Task: estimate the r2SCAN result for Co4Ni7Ir in P-1.
Answer: abs(m_spin) on Co (SOC) 2.03 Bohr magnetons, abs(m_spin) on Ni (SOC) 0.76 Bohr magnetons, abs(m_spin) on Ir (SOC) 0.66 Bohr magnetons and total spin magnetization with SOC 13.16 μB per formula unit

Q: What does r2SCAN+rVV10 shifted to the HSE06 gap give for BrF in P212121?
A: The refractive index at 589 nm for light polarized along a is 2.26, the index of refraction for b-polarized light (589 nm) is 2.09 and the refractive index for 589 nm light polarised parallel to the c-axis is 1.71.

Q: What does r2SCAN give for intermetallic CaY2Pd in Cmcm, #63?
A: The EFG tensor eigenvalue V_zz for Ca is 1.40 ×10²¹ V/m², the asymmetry parameter of the electric field gradient at Ca is 0.66, the Ca quadrupolar coupling constant C_Q (absolute value) is 1.38 MHz, the max. NQR freq. (Ca) is 0.283 MHz, the EFG tensor eigenvalue V_zz for Y is -2.67 ×10²¹ V/m² and the asymmetry parameter of the electric field gradient at Y is 0.63.

Task: estimate the r2SCAN result for the barium palladium germanide BaPd2Ge2 in Cmcm, #63.
Answer: elastic modulus c11 131 GPa, elastic modulus c12 57.2 GPa, elastic modulus c13 14.6 GPa, elastic modulus c22 111 GPa, elastic modulus c23 41.5 GPa and elastic modulus c33 71.1 GPa